Computed values

crystal; symmetry; system; functional; remark; result; observed
TmVO3; Pnma; -; r2SCAN+U; -; "O rms displacement from equilibrium along a, ⟨u_a²⟩^(1/2), at 298 K 0.070 angstrom; root mean square displacement (RMSD) of O along the crystallographic b axis at 298 K 0.077 angstrom; root-mean-square displacement of oxygen along the c axis at 298 K 0.074 angstrom"; -
orthorhombic NaTiF4; Pbcn; -; hybrid DFT (HSE06); -; "ion-clamped dielectric constant 2.08; index of refraction 1.44; n_max − n_min 0.011; below-bandgap Fresnel reflectance 0.033; electronic polarizability αe 5.02 Å³ per formula unit"; -
SrCu2GeS4; P3221; -; DFT (r2SCAN); -; "frequency of the most intense Raman mode 358 1/cm; integrated intensity of the strongest Raman line as a percentage of the total 54; Raman scattering efficiency S of the strongest mode 8900 ×10⁻⁹ per cm per sr; total Raman scattering efficiency 16000 ×10⁻⁹ per cm per sr; mean ε∞ 6.95"; -
monoclinic TiSn6F16; C2/c; -; r2SCAN+rVV10; -; "average on-site harmonic force constant for titanium 473 N/m; average on-site harmonic force constant for tin 150 N/m; average on-site harmonic force constant for fluorine 94 N/m"; -
orthorhombic NaCu2O2; Pnma; -; DFT (r2SCAN); -; "single-axis rms displacement u_rms (Na, 298 K) 0.101 angstrom; single-axis rms displacement u_rms (Cu, 298 K) 0.093 angstrom; single-axis rms displacement u_rms (O, 298 K) 0.089 angstrom"; -
monoclinic Mn(IO3)2 (manganese(II) iodate); P2_1; -; r2SCAN and HSE06; signs depend on the cell's orientation; "piezoelectric tensor component e14 0.08 C/m2; piezoelectric tensor component e16 0.66 C/m2; piezoelectric tensor component e21 0.63 C/m2; piezoelectric tensor component e22 0.91 C/m2; piezoelectric tensor component e23 0.74 C/m2; piezoelectric tensor component e25 0.07 C/m2"; -
cubic MgCd3O4; P-43m; -; DFT (r2SCAN); -; static relative permittivity 9.4; -
hexagonal La3CuGeS7; P6_3; -; DFT (r2SCAN); -; "frequency of the most intense Raman mode 363 1/cm; integrated intensity of the strongest Raman line as a percentage of the total 40; Raman scattering efficiency S of the strongest mode 1300 ×10⁻⁹ per cm per sr; total Raman scattering efficiency 3200 ×10⁻⁹ per cm per sr; mean ε∞ 6.71"; -
tetragonal Ag2AlBS4; I-4; -; DFT (r2SCAN); -; "fixed-lattice el-ph contribution to dE_g/dT at 300 K -0.32 meV/K; band gap ZPR at fixed lattice parameters -109 meV; electron-phonon renormalization of the band gap at 300 K (fixed lattice) -165 meV"; -
LaSi3N5; P212121; -; DFT (r2SCAN); -; "single-axis rms displacement u_rms (La, 0 K) 0.033 angstrom; single-axis rms displacement u_rms (Si, 0 K) 0.038 angstrom; single-axis rms displacement u_rms (N, 0 K) 0.052 angstrom"; -
MgCdSe2; Cm; -; r2SCAN+rVV10; -; "Mg-projected mean phonon frequency 250 1/cm; Cd-projected mean phonon frequency 100 1/cm; Se-projected mean phonon frequency 142 1/cm"; -
Li8GeO6; P63cm; -; DFT (r2SCAN); -; "single-axis rms displacement u_rms (Li, 298 K) 0.103 angstrom; single-axis rms displacement u_rms (Ge, 298 K) 0.065 angstrom; single-axis rms displacement u_rms (O, 298 K) 0.081 angstrom"; -
trigonal CaMg5Sb4; P-3m1; -; r2SCAN+rVV10; -; "phonon free energy at 50 K 29 meV atom⁻¹; phonon free energy at 100 K 24 meV atom⁻¹; phonon free energy at 200 K 3 meV atom⁻¹; phonon free energy at 298 K -29 meV atom⁻¹; phonon free energy at 600 K -171 meV atom⁻¹; phonon free energy at 1000 K -418 meV atom⁻¹"; -
hexagonal Ti4AuInN2; P-6m2; -; PBEsol + SOC; -; "plasma energy ħω_p 2.8 eV; Fermi velocity vF (rms) 0.28 ×10⁶ m/s; total DOS at the Fermi level (both spins) 0.54 per eV per atom; electron-phonon coupling strength 0.34; λtr 0.33; energy below which phonons contribute 50% of the transport coupling constant λtr 31 meV"; -
tetragonal CuGaSnSe4; I-4; -; r2SCAN+rVV10 and r2SCAN; signs depend on the cell's orientation; "piezoelectric coefficient d14 -4.2 pC/N; piezoelectric coefficient d15 3.5 pC/N; piezoelectric coefficient d31 1.6 pC/N; piezoelectric coefficient d36 -3.7 pC/N"; -
orthorhombic MoP2 (molybdenum diphosphide); Cmc2_1; -; DFT (r2SCAN); -; "(1/ρ)(dρ/dT) at 300 K 0.43 % per K; ρ(77 K) 2.7 uOhm cm; resistivity of a 8 nm nanowire along the most favorable of the three axes at 300 K 67 uOhm cm; 300 K current-weighted mean free path of conduction electrons 17 nm; Drude relaxation time at 300 K 28 fs; κel at 300 K from the Wiedemann–Franz relation 18 W m-1 K-1"; -
TbInO3; P63cm; -; DFT (r2SCAN); -; isochoric specific heat capacity (298 K) 0.313 kJ/(kg K); -
monoclinic CoP2 (cobalt diphosphide); P2_1/c; -; r2SCAN + SOC; The undoped crystal's own electrons and holes change the coefficient by 10 μV/K or more up to 10¹⁹ per cm³ at 600 K and up to 10²⁰ at 900 K, and the second set's often at heavier doping and lower temperature too. Those values hang on the gap, and on giving electrons and holes the same relaxation time. r2SCAN usually makes a gap too narrow. HSE06 gives these bands a gap of 0.77 eV; "conductivity-to-relaxation-time ratio (undoped, most conductive direction, 300 K) 0.00022 ×10¹⁸ per Ω m s; conductivity-to-relaxation-time ratio (undoped, most conductive direction, 600 K) 0.13 ×10¹⁸ per Ω m s; conductivity-to-relaxation-time ratio (undoped, most conductive direction, 900 K) 1.3 ×10¹⁸ per Ω m s; undoped σ/τ along the second-best conducting axis at 300 K 5.9e-05 ×10¹⁸ per Ω m s; undoped σ/τ along the second-best conducting axis at 600 K 0.050 ×10¹⁸ per Ω m s; undoped σ/τ along the second-best conducting axis at 900 K 0.65 ×10¹⁸ per Ω m s"; -
hexagonal LaCl3; P63/m; electrons; r2SCAN + SOC; The electrons are so heavy that they may hop rather than move in bands, which the calculation assumes; "S (300 K, doping 1e+18 cm⁻³) -864 uV/K; S (300 K, doping 1e+19 cm⁻³) -666 uV/K; S (300 K, doping 1e+20 cm⁻³) -468 uV/K; S (300 K, doping 1e+21 cm⁻³) -268 uV/K"; -
monoclinic Ba(BrO3)2 (barium bromate); C2/c; conduction electrons; r2SCAN + SOC; -; "(S²σ/τ)_max at T = 300 K 15 ×10¹⁰ W/(m K² s); (S²σ/τ)_max at T = 600 K 25 ×10¹⁰ W/(m K² s); (S²σ/τ)_max at T = 900 K 32 ×10¹⁰ W/(m K² s)"; -
icosahedral boron arsenide (B6As); -; temp. 300 K; DFT (r2SCAN); -; "grain-interior phonon thermal conductivity parallel to a at 100 nm grain size 32 W m-1 K-1; lattice thermal conductivity along the b axis within a single 100 nm grain 32 W m-1 K-1; c-axis lattice thermal conductivity of a single 100 nm grain 29 W m-1 K-1"; -
double perovskite barium magnesium tungstate; -; -; DFT (r2SCAN); -; "E_above_hull 0.0 meV atom⁻¹; cohesive energy 6.09 eV/atom; crystal density 7.20 g/cm^3; formation enthalpy with spin-orbit coupling -3.004 eV/atom"; -
monoclinic Na2CeS3; C2/m; temp. 300 K; DFT (r2SCAN); -; "lattice thermal conductivity along the a axis 2.2 W m-1 K-1; b-axis lattice thermal conductivity 1.8 W m-1 K-1; phonon thermal conductivity parallel to c 1.4 W m-1 K-1"; -
tetragonal NiRhTeO6; P4_2nm; -; r2SCAN+U; -; "phonon free energy at 50 K 74 meV atom⁻¹; phonon free energy at 100 K 73 meV atom⁻¹; phonon free energy at 200 K 66 meV atom⁻¹; phonon free energy at 298 K 53 meV atom⁻¹; phonon free energy at 600 K -22 meV atom⁻¹; phonon free energy at 1000 K -176 meV atom⁻¹"; -
trigonal Cr2N (dichromium nitride); P-31m; temp. 300 K; DFT (r2SCAN); -; "κ_lat 28 W m-1 K-1; κL (isotopically pure) 29 W m-1 K-1; lattice thermal conductivity κL for 100 nm grains 16 W m-1 K-1; phonon thermal diffusivity 8.7 mm²/s; CV 3.18 MJ/(m³ K); anharmonic phonon linewidth as a percentage of phonon frequency (weighted by heat capacity) 0.38"; thermal conductivity 21.7 W/(m K) (293 K)
triclinic Sr2La2MgTi3O12; P1; -; DFT (r2SCAN); -; "wavenumber ν̃ of the most intense IR line 103 1/cm; highest infrared intensity among the vibrational modes 2871 km/mol; total IR intensity 29213 km/mol; highest polar LO phonon frequency 784 1/cm"; -
tetragonal CuAlSiSe4; I-4; temp. 300 K; DFT (r2SCAN); -; "lattice thermal conductivity along the a axis 5.5 W m-1 K-1; b-axis lattice thermal conductivity 5.5 W m-1 K-1; phonon thermal conductivity parallel to c 7.2 W m-1 K-1"; -
monoclinic C8H10O8P2U; P2_1/c; temp. 300 K; r2SCAN+rVV10; -; "cubic anharmonic force as a percentage of the harmonic force at classical thermal displacements 14; percentage contribution of four-phonon processes to the scattering of heat-carrying phonons 31; coherence contribution to lattice thermal conductivity in percent 53"; -
rhombohedral Ga2(SeO4)3 (gallium selenate); R-3; -; DFT (r2SCAN); -; "electron Fröhlich coupling constant 2.32; polaronic binding energy of a conduction electron 136 meV; m*_pol (electron) 0.82 m₀; hole Fröhlich coupling constant 9.98; mean polar LO phonon energy 57 meV"; -
monoclinic ZrNbO4; C2/m; -; DFT (r2SCAN); -; volume 14.0 Å^3/atom; -
SrLaCuS3; Pnma; at 600 K; DFT (r2SCAN); -; "frequency at 50% cumulative lattice thermal conductivity 46 1/cm; frequency at 90% cumulative lattice thermal conductivity 95 1/cm"; -
Na2NiGaF7; Imma; -; r2SCAN+U; -; formation energy from the elements -2.82 eV/atom; -